DFT results

PET-OMat-S (machine-learned potential) gives trigonal Zn$_2$SnS$_3$ (P$\bar{3}$m1) an E$_{form}$ of -0.4 eV atom⁻¹.
revTPSS gives ZrVSiGe (Pmm2) (remark: doubtful: it includes the strain energy of another functional's geometry) an E$_{form}$ of -0.5 eV atom⁻¹.
In the lab, SiO2 (trigonal, P3121) shows a formation enthalpy of -910.86 kJ/mol, or -3.1468 eV/atom (298 K). PBEsol gives orthorhombic tridymite (SiO2) (C2221) (remark: doubtful: it includes the strain energy of another functional's geometry) an E$_{form}$ of -2.9 eV atom⁻¹.
PBE predicts that hexagonal InScS$_3$ (P6$_3$/mmc) has an E$_{form}$ of -1.1 eV atom⁻¹.
PBEsol gives ScTaSbP (P-6m2) (P-6m2 order with 35% unlike pairs) an E$_{form}$ of -0.9 eV atom⁻¹.
PBEsol predicts that Pt2GeSi (P4mm) has an E$_{form}$ of -0.5 eV atom⁻¹.
PBEsol gives monoclinic Pt$_2$Mo$_2$SeTe$_7$ (Pm) (remark: doubtful: it includes the strain energy of another functional's geometry) an E$_{form}$ of -0.3 eV atom⁻¹.
PET-OMat-S (machine-learned potential) gives Li2Cu2TiS4 (I-42m) an E$_{form}$ of -0.9 eV atom⁻¹.
SCAN predicts that monoclinic AuZn$_4$Al$_5$ (Cm) (remark: doubtful: it includes the strain energy of another functional's geometry) has an E$_{form}$ of -0.1 eV atom⁻¹.
PET-OMat-S (machine-learned potential) gives rhombohedral ReSSe (R3m) (remark: doubtful: it includes the strain energy of another functional's geometry) an E$_{form}$ of -0.2 eV atom⁻¹.
MACE-MPA-0 (machine-learned potential) predicts that In2GaAlO6 (R3) has an E$_{form}$ of -2.1 eV atom⁻¹.
PBE gives MnFe4Co3 (Cmm2) an E$_{form}$ of 0.0 eV atom⁻¹.